With MS1, we obtain for InGa2P3 (I-4m2, no. 119) (biaxial ε_∥ = +2.4%, (001) plane) an atomic volume of 22.9 Å^3/atom.
With DFT (LDA), we obtain for Pb3CdSTe3 (R3m, no. 160) an atomic volume of 28.6 Å^3/atom.
With DFT-PBEsol, we obtain for Ir7Ga (Fm-3m, no. 225) an atomic volume of 14.0 Å^3/atom.
With PET-MAD-S 1.6 (machine-learned potential), we obtain for LiZrPtGa (F-43m, no. 216) (biaxial ε_∥ = +1.5%, (001) plane) an atomic volume of 15.9 Å^3/atom.
With PET-MAD-S 1.6 (machine-learned potential), we obtain for Ag2H6N2IBr (Pm, no. 6) an atomic volume of 15.4 Å^3/atom.
Calculations on TaRh2Ni (P4/mmm) with hybrid DFT (HSE06) yield an atomic volume of 13.6 Å^3/atom.
With DFT (r2SCAN), we obtain for BaPt2Ga2 (I4/mmm, no. 139) an atomic volume of 21.4 Å^3/atom.
With DFT (r2SCAN), we obtain for SrUO4 (strontium monouranate) (R-3m, no. 166) an atomic volume of 13.7 Å^3/atom.